K6RhCrF12 in R-3m was studied in DFT-PBE, where its formation energy per atom equals -2.58 eV per atom.